Formula	System	Theory	Remark	Zr 3d5/2 chemical shift referenced to the substrate's own Zr 3d5/2 line [eV]
hydroxylated monoclinic ZrO2(-111), with 4.5 bridging OH per nm²	surface Zr atom (bonded to 6 O, and to N of the adsorbate; 1.3 Å below the adsorbate-free surface's top heavy atom) beside intact adsorbed BuNH2, coverage 0.75 per nm²	PBEsol ΔSCF on r2SCAN+rVV10 geometries	its lab check passed, but had no case like this; a bond of the surface opens; less sure for a transition metal in a compound	0.18